Simulation summary

Ta3SnTe6 (space group P63/mcm) / r²SCAN+rVV10 / colour CIELAB (L*) 69 / colour CIELAB (a*) -3 / colour CIELAB (b*) 0.00 / colour CIELAB (C*) 3
GaZnPtMn (space group I-4m2) / r2SCAN / interband ε2 (3 eV) 16 / interband ε2 (5 eV) 7.9
Ti2Nb2Ir (space group I4/mmm) / r2SCAN / interband ε2 (3 eV) 17 / interband ε2 (5 eV) 14
PbAgSF (space group P4/nmm) / r2SCAN / formation energy -1.16 eV per atom
Fr2SiAs2 (space group Ibam) / r²SCAN+rVV10 / electrons per atom (filled shells, Si 3p) 2.5 / electrons per atom (filled shells, As 4s) 1.7 / band centre from the valence band top (filled shells, As 4s) -10.11 eV / electrons per atom (filled shells, As 4p) 4.1 / band centre from the valence band top (filled shells, As 4p) -2.15 eV
SnPbZn2Cs4 (space group Amm2) / r2SCAN / electron mass (along b) 0.49 m_e / electron mass (along c) 0.60 m_e / electron mass (along a) 1.2 m_e
Ni6La2Ca (space group P6/mmm) / r2SCAN / resistivity times mean free path along worst axis 28.2 ×10⁻¹⁶ Ω m²
AuCu3La2As4 (space group P-4m2) / r2SCAN / states at the Fermi level 0.15 per eV per atom